* Li2NiCoO4 (lithium nickel cobalt oxide) [No. 10]: r2SCAN+U, harmonic lowest optical phonon frequency at Γ from r2SCAN+U (negative if imaginary) 210 cm^-1, r2SCAN+U maximum zone-center phonon frequency without the nonanalytic correction 607 cm^-1, lowest phonon frequency at cell-doubling wave vectors (r2SCAN+U, negative if imaginary) -111 cm^-1, largest imaginary phonon frequency (r2SCAN+U, reported as negative, 0 if none) -111 cm^-1, maximum phonon frequency ω_max calculated with r²SCAN+U 659 cm^-1
* Li3CrF6 [Pna21]: harmonic phonons (r2SCAN+U, with PBEsol+U's Born charges) lowest optical phonon frequency at Γ from r2SCAN+U (negative if imaginary) 76 cm^-1, r2SCAN+U maximum zone-center phonon frequency without the nonanalytic correction 641 cm^-1, lowest phonon frequency at cell-doubling wave vectors (r2SCAN+U, negative if imaginary) 51 cm^-1, largest imaginary phonon frequency (r2SCAN+U, reported as negative, 0 if none) 0 cm^-1, maximum phonon frequency ω_max calculated with r²SCAN+U 667 cm^-1, r²SCAN+U mean phonon frequency ⟨ω⟩ 327 cm^-1